First-principles data

Task: estimate the r²SCAN result for tetragonal Sc5PtAg4 (P4/mmm).
Answer: ε′(633 nm) -2.9 and dielectric loss factor ε″ at 633 nm wavelength 6.5

Q: What does r²SCAN give for tetragonal Pd7InSe2 (I4/mmm)?
A: The ε′(633 nm) is -7.2 and the dielectric loss factor ε″ at 633 nm wavelength is 17.

Q: What does r²SCAN give for tetragonal PuPd2Si2 (I4/mmm)?
A: The ε′(633 nm) is -3.5 and the dielectric loss factor ε″ at 633 nm wavelength is 13.

Task: estimate the r²SCAN result for monoclinic Mg4Ag2Ga5 (P2/m).
Answer: ε′(633 nm) -29 and dielectric loss factor ε″ at 633 nm wavelength 23